- anatase TiO2 with 1 Y for Ti and 1 interstitial H in 16 formula units, lowest arrangement found, stress-free, space group Pm: DD-PBE0 on r²SCAN+rVV10 geometries (remark: not checked against measurements) calculated band-gap energy 3.6 eV
- reaction Co(iPr-dad)2* → Co(iPr-dad)* + iPr-dad* on Al/Co-terminated CoAl(110), iPr-dad: 1,4-diisopropyl-1,4-diazabutadiene: harmonic transition-state theory on RPBE//rev-vdW-DF2 (remark: DFT didn't follow the whole path) log₁₀(k_−1/s⁻¹), reverse step, per site with θ = 1 for each reacting adsorbate, T = 300 °C -8.3, log10 of the reaction probability per incident gas molecule at 300 °C -20.9
- LuPdSn (P-62m), r2SCAN structure: HSE06 resistivity–mean free path product for transport along a, constant-λ approximation 45.7 ×10⁻¹⁶ Ω m², ρ₀λ product along c (constant mean free path approximation) 11.0 ×10⁻¹⁶ Ω m², resistivity scaling figure of merit ρλ (constant-λ approximation, from orientation-averaged σ) 22.2 ×10⁻¹⁶ Ω m²
- (2×1) Si(100) with Cl on every dimer atom, one each, etch step (*Ge)(*Si)SiCl2 + Cl(g) → (*Si)SiCl3 + *Ge• (Cl• breaking the Si-Ge back bond, from the Si side; once the site has reacted with 1 Cl2; Ge in place of one of the site's Si neighbours), 1.18 nm^2 surface supercell: rev-vdW-DF2//r²SCAN+rVV10 (remark: r2SCAN+rVV10 missed its lab check on barriers; includes the strain of a crowded layer; semilocal DFT tends to lower or remove radicals' barriers) activation energy E<sub>a</sub>, referenced to the adsorbed state 0.04 eV, E<sub>a</sub>,rev 1.97 eV
- gaseous SiOF(OH), name: fluoro(hydroxo)oxosilicon: ωB97X-D3(BJ) minimum Si–O distance between central atom and ligand 1.506 Å, maximum centre-to-ligand Si–O distance 1.612 Å, Si–F distance 1.572 Å, smallest fluorine–silicon–oxygen angle 104 deg, largest ∠F–Si–O 127 deg, ∠O–Si–O 129 deg
- amorphous HfO<sub>2</sub> with 6.7×10¹⁴ OH/cm², reaction [C4H10O3P]H* + MoCl5 → [C4H10O3P]MoCl4* + HCl at a full inhibitor layer of butylphosphonic acid (bound by BuPO3H2 + OH* → PC4H10O3* + H2O; 3.3 per nm²), 1.19 nm² periodic slab, gas held at 10 Pa: transition-state theory on r²SCAN+rVV10 (remark: not checked against measurements; an unconfirmed saddle; one patch of a glass that a learned potential made; the separated products may be too high; with estimated vibrations) log10(net TOF / s⁻¹) at 250 °C, without competing reactions -3.5, log10(net TOF / s⁻¹) at 400 °C, without competing reactions -2.8, log10(net TOF / s⁻¹) at 550 °C, without competing reactions -2.3
- an isolated pair of neutral Al and Rh atoms, lowest electronic state found, head-on collision, by centre-of-mass energy: scalar-relativistic Hartree-Fock (remark: not checked against measurements) distance of closest approach at 1 eV 1.866 Å, distance of closest approach at 3 eV 1.720 Å, distance of closest approach at 10 eV 1.488 Å, distance of closest approach at 30 eV 1.255 Å, distance of closest approach at 100 eV 0.995 Å, distance of closest approach at 300 eV 0.753 Å
- Ca-doped SrTiO<sub>3</sub> perovskite (4 Ca replacing Sr per 8 f.u.), single quasi-random structure, (111) layer under 0% equibiaxial strain, sp. gr. P1: PBEsol (remark: not checked against measurements) lowest Γ-point optical phonon frequency (40-atom cell, no LO-TO splitting) 38 cm⁻¹, highest long-wavelength optical phonon frequency (40-atom cell, no longitudinal-transverse splitting) 813 cm⁻¹
- CaTiO<sub>3</sub> with the perovskite structure, (001) film at +2% biaxial strain, space group Pmn21, pseudocubic axes a ≤ b, single domain at 0 K and fixed strain: r²SCAN+rVV10 with PBEsol's Born charges and ε∞ (remark: this method missed its lab check; the cell is polar, so this may be a frozen ferroelectric's response; r2SCAN+rVV10 overestimates undoped CaTiO3's permittivity) average static permittivity ⟨ε<sub>s</sub>⟩ 71.7, static ε<sub>r</sub> perpendicular to the film surface 78.9, static dielectric constant along a 68.1, total (electronic + ionic) dielectric constant along b 68.1, static dielectric constant along c 78.9
- pristine TiC(100) surface, etch step NF3(g) → F (on 1 Ti) + NF2 (on 1 Ti) (NF3 breaking its N-F bond), 1.21 nm^2 surface supercell: rev-vdW-DF2//r²SCAN+rVV10 (remark: not checked against measurements) adsorption energy of the reactant in the initial state, negative when bound -0.32 eV
- amorphous InGaZnO<sub>4</sub> cooled from the melt at 270 K/ps, Zn atom (bonded to 3 O; to 4 O without the defect; 2.35 Å from the defect) at an O vacancy holding one H (charge +1; as H on metal; the missing O was bonded to 2 In, 1 Ga and 1 Zn; nearest metals Ga at 1.8 Å, In at 2.2 Å, In at 2.3 Å, Zn at 2.4 Å and In at 3.6 Å): LAK on r²SCAN geometries (remark: such values missed their lab check; a learned potential made the glass) ⁶⁷Zn C_Q 48.0 MHz
- the aqueous oxidation of the Ge-H bond of Ge(SiH3)(OH)2-H (a cluster model of SiGe) by HO2⁻, 3 further explicit waters, etchant at 1 mol/L, one-step oxidation: LC-ωPBE-D3(BJ)/SMD//B3LYP-D4 (remark: this method missed its lab check; the change with temperature is unreliable; ωB97M-V's barriers for Ge and SiGe are far above those from measured etch rates) log₁₀(k<sub>TST</sub>/s⁻¹) per bond (80 °C, [etchant] = 1 M) -7.3
- reaction Ti(N(CH3)2)3* → Ti(N(CH3)2)2* + N(CH3)2* on Si-terminated TiSi(210) (axes b < c < a): optB88-vdW//rev-vdW-DF2 (remark: this method puts whole depositions too far uphill) reaction energy with each species adsorbed separately 0.51 eV
- a-In–Ga–Zn–O with cation ratio In:Ga:Zn = 1:3:6, Ga atom (neighbours O at 1.84, 1.88 and 1.93 Å; H at 1.56 Å; nearest metal Zn at 3.02 Å; 1.56 Å from the defect) at an O vacancy holding one H (charge -1; as H on metal; the missing O was bonded to 2 Ga and 2 Zn; nearest metals Ga at 1.8 Å, Ga at 2.2 Å, Zn at 2.4 Å, Zn at 2.6 Å and Zn at 2.9 Å): LAK ΔSCF on r²SCAN geometries (remark: not checked against measurements; a learned potential made the glass; metals trap two of the electrons, and in HSE06 such forms are almost never as stable as charge +1; without the cell's charged background, about 0.2 eV higher per unit of positive charge) Ga 2p core-level binding energy shift relative to the Ga average in the defect-free film 0.21 eV
- La<sub>2</sub>RhSi<sub>3</sub> (P6/mmm, #191), at the r2SCAN equilibrium geometry: r²SCAN + Boltzmann transport with a constant mean free path (remark: this method missed its lab check; the bands' parts of the mean Hall coefficient nearly cancel, so unequal scattering could change even its sign) apparent carrier concentration from the magnitude of the mean Hall coefficient at 295 K 1.05 ×10²² cm⁻³, ratio of Hall mobility to mean free path (in nm) at 295 K 1.91 cm² V⁻¹ s⁻¹
- gaseous IrCp(CO)(CNMe), name: carbonyl(cyclopentadienyl)(methyl isocyanide)iridium: B2GP-PLYP-D3(BJ)//ωB97X-D3(BJ) (remark: not checked against measurements; the ion is at best metastable) negative-ion vertical detachment energy 1.07 eV